{"compound": "Cu solute at the Ir Σ5(310)[001] STGB (fcc)", "system": "sitting substitutionally on Ir positions, solute excess counted as 4.28 solute atoms per nm²", "method": "PBEsol+SOC + Landauer transport", "remark": "the same calculation in r2SCAN missed its lab check on pure metals' clean boundaries; may not be converged", "specific resistance added to the clean boundary's [fΩ m²]": -0.062, "specific resistance [fΩ m²]": 0.764, "mean electron reflection probability [%]": 59.8, "Landauer conductance per area [×10¹⁵ S/m²]": 0.7831}
{"compound": "reaction Al(EtCp)Cl2* → AlCl2* + (EtCp)* on Al-terminated NiAl(100)", "method": "rev-vdW-DF2", "remark": "this method missed its lab check", "energy of the transition state relative to the gas-phase reactant [eV]": -3.28}